Simulation summary

At the DFT (LDA) level, a (100) film of Pd2SrSi2 (thickness ≈ 8 Å) shows a WF of 4.04 eV.

At the DFT-HSE06 level, a (110)-oriented Zr3Hf2C2N3 surface (I4/mmm) (4.6 Å slab) shows a WF of 2.31 eV.

According to DFT-PBEsol, In2AgSc3 (P4/mmm) has a density of electronic states g(E) within roughly 0.2 eV on either side of the Fermi level of 0.843 states/eV per atom, a Hill shear modulus of 33.77 GPa, a Hill-averaged Young's modulus of 88.67 GPa, a single-crystal elastic constant C11 of 99.89 GPa, a single-crystal elastic constant C12 of 62.65 GPa and a single-crystal elastic constant C13 of 72.16 GPa.

According to HSE06+D3, a sheet of ordered Hf0.75Ti0.25S0.5Se1.5 (C2/m) (number of layers: 2) has a VBM depth below vacuum of 6.04 eV.

At the PBE0 level, the neutral N vacancy (V(N)) in RbC2N2I3 (Pmmn) (supercell size: 32 atoms) shows a calculated energy separation between the highest filled and lowest empty states of 2.396 eV and a net spin magnetic moment per cell of 1 μB.

At the rev-vdW-DF2 level, Li incorporated on the Hg sublattice (Li(Hg)) (site 2 of 2) in Hg3SnSe4 (I-42m) (1 of 12 replaced) shows a calculated energy separation between the highest filled and lowest empty states of 0.000 eV.

At the DFT-PBEsol level, a (001)-oriented RhIr2 surface (I41/amd) (5.7 Å slab) shows a density of electronic states g(E) within roughly 0.2 eV on either side of the Fermi level of 1.393 states/eV per atom.

At the DFT-r2SCAN level, a (10-10)-oriented CuAu3 surface (P63/mmc) (9.7 Å slab) (remark: doubtful) shows a WF of 5.12 eV.